Computed values

[LAK on r2SCAN geometries] low-density amorphous InGaZnO4 (5.53 g/cm³), Zn atom (neighbours O at 1.92, 1.93, 1.99 and 2.01 Å; nearest metal Zn at 3.00 Å; 4.71 Å from the defect) at an O vacancy holding one H (charge 0; as H on metal; the missing O was bonded to 3 In and 1 Ga; nearest metals Ga at 1.9 Å, In at 2.3 Å, In at 2.5 Å, In at 2.8 Å and In at 2.9 Å) (remark: not checked against measurements; a learned potential made the glass; the isotropic part lacks core polarization; this form is never the stable one in HSE06): isotropic ⁶⁷Zn hyperfine coupling constant = -7.1 MHz, ⁶⁷Zn hyperfine principal value (smallest in magnitude) = -6.7 MHz, principal ⁶⁷Zn HFCC (middle in magnitude) = -6.9 MHz, principal ⁶⁷Zn HFCC (largest in magnitude) = -7.6 MHz